First-principles data

Formula & Symmetry & Method & Remark & net spin moment [Bohr magnetons per atom] \\
\hline
tetragonal Mo$_{3}$Ta$_{4}$W$_{2}$ & I4/mmm & r2SCAN meta-GGA & - & 0.00 \\
orthorhombic AgNa$_{2}$P & Cmcm & r2SCAN+rVV10 & - & 0.00 \\
cubic ordered Mg$_{0.25}$Zn$_{0.75}$Se & P$\bar{4}$3m & r2SCAN meta-GGA & - & 0.00 \\
orthorhombic FeIrZr & Imma & r2SCAN meta-GGA & - & 0.00 \\
hexagonal Cu$_{2}$InMg$_{6}$ & P$\bar{6}$2m & r2SCAN meta-GGA & - & 0.00 \\
Zr36Ge17SbN18 & P-6m2 & r2SCAN meta-GGA & - & 0.00 \\
monoclinic Ba$_{5}$Co$_{5}$O$_{14}$ & C2 & r2SCAN+U & the magnetic order is undecided & 0.38 \\
hexagonal AgHf$_{2}$N & P6$_{3}$/mmc & HSE06 hybrid DFT & - & 0.00 \\
orthorhombic FeO$_{4}$RhZn & Imma & r2SCAN+U & - & 0.00 \\
Cu2InGaTe4 & I-4 & r2SCAN+rVV10 & - & 0.00 \\
rhombohedral F$_{48}$Hf$_{8}$PdZn$_{7}$ & R$\bar{3}$ & PBE0 & the magnetic order is undecided & 0.03 \\
tetragonal ordered Hf$_{0.8}$Zr$_{0.2}$N & I4/m & r2SCAN meta-GGA & - & 0.00 \\
cubic Cu$_{7}$F$_{48}$Sb$_{8}$Tl & Fm$\bar{3}$m & r2SCAN meta-GGA & - & 0.00 \\
AgAuSc2O4 & P-3m1 & r2SCAN meta-GGA & - & 0.00 \\
orthorhombic BaGa$_{2}$Sb$_{2}$ & Pnma & r2SCAN+rVV10 & - & 0.00 \\
triclinic Cd$_{16}$Hg$_{15}$O$_{16}$RhSe$_{16}$ & P1 & r2SCAN meta-GGA & - & 0.00 \\
rhombohedral ordered ZnTe$_{0.2}$S$_{0.8}$ & R3m & r2SCAN+rVV10 & - & 0.00 \\
orthorhombic HfIrSi & Pnma & r2SCAN meta-GGA & - & 0.00 \\
hexagonal BFeNb & P$\bar{6}$2m & r2SCAN meta-GGA & - & 0.12 \\
orthorhombic Bi$_{3}$Te & Pmm2 & r2SCAN+rVV10 & - & 0.00 \\
orthorhombic O$_{5}$STi & Pnma & r2SCAN+rVV10 & - & 0.00 \\
tetragonal O$_{48}$Sn$_{16}$Sr$_{15}$Zn & I$\bar{4}$2m & HSE06 hybrid DFT & - & 0.00 \\
tetragonal Ru$_{2}$Si$_{2}$Tm & I4/mmm & r2SCAN meta-GGA & 4f moments left out & 0.00 \\
tetragonal FePd$_{4}$ & P4/mmm & r2SCAN meta-GGA & - & 0.94 \\
trigonal AlO$_{6}$SbTh & P312 & HSE06 hybrid DFT & - & 0.00 \\
rhombohedral LiO$_{6}$Sr$_{3}$Ta & R$\bar{3}$c & HSE06 hybrid DFT & - & 0.00 \\
triclinic Cu$_{7}$O$_{28}$Sr$_{16}$W & P1 & r2SCAN+U & the magnetic order is undecided & 0.02 \\
cubic BaCaMoO$_{6}$Sr & F$\bar{4}$3m & r2SCAN meta-GGA & - & 0.00 \\
trigonal C$_{3}$HfZr$_{2}$ & P$\bar{3}$m1 & r2SCAN+rVV10 & - & 0.00 \\
triclinic Hf$_{7}$IrO$_{16}$ & P1 & r2SCAN meta-GGA & the magnetic order is undecided & 0.04 \\
monoclinic Al$_{8}$In$_{7}$O$_{32}$YZn$_{8}$ & C2/m & r2SCANh & - & 0.00 \\
tetragonal ordered HgTe$_{0.75}$S$_{0.25}$ & I$\bar{4}$2m & r2SCAN meta-GGA & - & 0.00 \\